{"formula": "Ti at the position of one Al atom in amorphous Al2O3 between Ru(0001) electrodes", "case": "2.3 Å from the electrode's outer plane at interface 1, at a site bonded to 3 O + 2 Ru, 10.5×10¹³ per cm²", "xc": "LAK", "remark": "one site in one model; another form of the defect shifts it differently; only its sign was checked against measurements", "electron injection barrier shift (positive = EWF increase) [eV]": -0.15}